First-principles data

ordered Cd$_{0.75}$Zn$_{0.25}$Te (Pmm2, orthorhombic) / r2SCAN+rVV10 / directional harmonic mean hole mass ⟨1/m$_h$*⟩⁻¹: 0.224 m₀
I2BrF (C2/m) / BEEF-vdW (remark: doubtful) / directional harmonic mean hole mass ⟨1/m$_h$*⟩⁻¹: 2.591 m₀
Sn$_2$TiBa$_3$O$_9$ (P$\bar{3}$m1, trigonal) / DFT-PBEsol (remark: doubtful) / directional harmonic mean hole mass ⟨1/m$_h$*⟩⁻¹: 1.053 m₀
Al$_6$Os$_2$FeTi$_2$Hf (Imm2, orthorhombic) / TASK (remark: doubtful) / directional harmonic mean hole mass ⟨1/m$_h$*⟩⁻¹: 0.600 m₀
GaCd$_2$NaO$_4$ (I$\bar{4}$2m, tetragonal) / r2SCAN+rVV10 (remark: doubtful: it relaxed to a cell whose proportions differ from the given one's by over 8%) / directional harmonic mean hole mass ⟨1/m$_h$*⟩⁻¹: 0.655 m₀
PtSiS$_3$ (C2/m, monoclinic) / rVV10 / directional harmonic mean hole mass ⟨1/m$_h$*⟩⁻¹: 0.978 m₀ / modulus of rigidity (Hill average): 12.80 GPa / modulus of elasticity (Hill average): 33.95 GPa / ν$_H$: 0.326
MnCd$_2$I$_5$Cl (Cm, monoclinic) / r2SCAN+rVV10 (remark: doubtful) / directional harmonic mean hole mass ⟨1/m$_h$*⟩⁻¹: 0.793 m₀
Ag4TiTe4 (I-42m) / TASK / directional harmonic mean hole mass ⟨1/m$_h$*⟩⁻¹: 0.737 m₀
ordered Sc$_2$S$_2$Te$_{0.5}$Se$_{0.5}$ (Imm2, orthorhombic) / r2SCAN+D3(BJ) (remark: doubtful) / directional harmonic mean hole mass ⟨1/m$_h$*⟩⁻¹: 2.872 m₀
AcBr2I (Cmcm) / DFT (r2SCAN) / directional harmonic mean hole mass ⟨1/m$_h$*⟩⁻¹: 0.866 m₀ / modulus of rigidity (Hill average): 14.46 GPa / modulus of elasticity (Hill average): 37.09 GPa / ν$_H$: 0.283 / longitudinal sound velocity v$_l$ (polycrystalline): 2.795 km s⁻¹
trigonal RuInLiH6 (P312) / TASK (remark: doubtful) / directional harmonic mean hole mass ⟨1/m$_h$*⟩⁻¹: 3.852 m₀
Bi$_2$Pd$_4$Zr$_3$As$_2$ (I$\bar{4}$2m, tetragonal) / DFT (r2SCAN) / directional harmonic mean hole mass ⟨1/m$_h$*⟩⁻¹: 0.828 m₀ / max. Γ phonon freq. (computed cell): 226.7 1/cm / enthalpy of mixing ΔH$_{mix}$ from the I$\bar{4}$2m end members Zr$_3$Pd$_4$As$_4$ and Zr$_3$Pd$_4$Bi$_4$: 41.20 meV/atom
TlYSe$_2$ (P6$_3$/mmc, hexagonal) / TASK / directional harmonic mean hole mass ⟨1/m$_h$*⟩⁻¹: 0.325 m₀
ZrSn3S8 (R-3m) / MS-B86bl / directional harmonic mean hole mass ⟨1/m$_h$*⟩⁻¹: 1.033 m₀
HfRb$_2$Cl$_2$I$_4$ (C2/m, monoclinic) / DFT (r2SCAN) / directional harmonic mean hole mass ⟨1/m$_h$*⟩⁻¹: 1.308 m₀
Ba2HFBr2 (P-4m2) / DFT (r2SCAN) / directional harmonic mean hole mass ⟨1/m$_h$*⟩⁻¹: 1.936 m₀
AlNaS$_2$ (P$\bar{3}$m1, trigonal) / WC+SOC (remark: doubtful) / directional harmonic mean hole mass ⟨1/m$_h$*⟩⁻¹: 0.774 m₀
MnHgCl2 (C2/m) / DFT-PBEsol / directional harmonic mean hole mass ⟨1/m$_h$*⟩⁻¹: 0.722 m₀ / modulus of rigidity (Hill average): 6.01 GPa / modulus of elasticity (Hill average): 15.38 GPa / largest atomic spin magnetic moment: 4.393 μ_B / ν$_H$: 0.279 / longitudinal sound velocity v$_l$ (polycrystalline): 1.922 km s⁻¹
Zn$_4$Cd$_3$Se$_7$ (R3m, rhombohedral) / r2SCAN+rVV10 / directional harmonic mean hole mass ⟨1/m$_h$*⟩⁻¹: 0.348 m₀
BaTaNbO6 (Cm) / AM05 (remark: doubtful) / directional harmonic mean hole mass ⟨1/m$_h$*⟩⁻¹: 1.340 m₀
Bi$_4$O$_2$S$_2$TeSe (Cm, monoclinic) / rVV10 / directional harmonic mean hole mass ⟨1/m$_h$*⟩⁻¹: 0.561 m₀ / modulus of rigidity (Hill average): 11.57 GPa / modulus of elasticity (Hill average): 30.58 GPa / ν$_H$: 0.322
MgCd3SeS3 (Amm2) / GLLB-SC / directional harmonic mean hole mass ⟨1/m$_h$*⟩⁻¹: 0.439 m₀
TaRb$_3$Se$_2$Po$_2$ (Fmm2, orthorhombic) / DFT-PBEsol / directional harmonic mean hole mass ⟨1/m$_h$*⟩⁻¹: 0.768 m₀
SrCaLi2P2 (P-3m1) / LDA (VWN) / directional harmonic mean hole mass ⟨1/m$_h$*⟩⁻¹: 0.245 m₀
MgTa$_2$O$_6$ (magnesium tantalate) (C2/m, monoclinic) / hybrid DFT (HSE06) (remark: doubtful) / directional harmonic mean hole mass ⟨1/m$_h$*⟩⁻¹: 2.387 m₀
B$_2$NP (Pmc2$_1$, orthorhombic) / DFT-PBEsol / directional harmonic mean hole mass ⟨1/m$_h$*⟩⁻¹: 0.271 m₀ / modulus of rigidity (Hill average): 218.0 GPa / modulus of elasticity (Hill average): 499.5 GPa / ν$_H$: 0.146 / Vickers hardness predicted by an empirical model: 32.92 GPa
PbAuCsTe$_2$ (Cmme, orthorhombic) / optB88-vdW / directional harmonic mean hole mass ⟨1/m$_h$*⟩⁻¹: 0.507 m₀
CsKRb2Mg4P4 (I4mm) / r2SCAN+D3(BJ)-ATM+SOC / directional harmonic mean hole mass ⟨1/m$_h$*⟩⁻¹: 0.834 m₀
Al$_2$InP$_2$Sb (Imm2, orthorhombic) / DFT-PBEsol (remark: doubtful: the gap is so narrow that the bands may be inverted) / directional harmonic mean hole mass ⟨1/m$_h$*⟩⁻¹: 0.391 m₀
Zn$_3$Cd$_2$MgS$_6$ (Pmm2, orthorhombic) / DFT (r2SCAN) / directional harmonic mean hole mass ⟨1/m$_h$*⟩⁻¹: 0.527 m₀
ordered K$_{0.5}$Rb$_{1.5}$LiBi (Pm, monoclinic) / DFT-PBEsol (remark: doubtful) / directional harmonic mean hole mass ⟨1/m$_h$*⟩⁻¹: 2.360 m₀
BAl$_2$As$_2$Sb (Pm, monoclinic) / mBJ / directional harmonic mean hole mass ⟨1/m$_h$*⟩⁻¹: 0.273 m₀